First-principles data

Compound & Case & Theory & Remark & Result \\
\hline
substitutional Mn on the Si site at the coherent C54 TiSi2(001)/O-terminated α-quartz SiO2(0001) interface & most stable site, one solute atom per 0.59 nm², matched at 1:1 surface cells, rotated by 0.1°, SiO2 strained by -2.9% and -3.4%, with a the shortest axis and c the longest & r2SCAN & an idealized interface, with no sites tried inside the SiO2 & shortest Mn-O distance from the solute 1.83 Å; shortest Mn-Si distance from the solute 2.36 Å; Bader charge of the Mn solute 0.76 e; Hirshfeld magnetic moment of the Mn solute 3.30 μB; Voronoi volume of the Mn solute 13.2 Å³ \\
Mn substituting for Ru at the coincidence interface of RuAl(110) with O-terminated α-quartz SiO2(0001) & most stable site, one solute atom per 1.26 nm², matched at 10:6 surface cells, rotated by 0°, SiO2 strained by 1.1% and -1% & r2SCAN & an idealized interface, with no sites tried inside the SiO2; the partner has distorted; the host has moments that may be an artifact; the interface was relaxed in a higher electronic state & shortest Mn-O distance from the solute 2.04 Å; shortest Mn-Al distance from the solute 2.61 Å; shortest Mn-Ru distance from the solute 2.66 Å; Bader charge of the Mn solute 0.86 e; Hirshfeld magnetic moment of the Mn solute 4.19 μB; Voronoi volume of the Mn solute 15.2 Å³ \\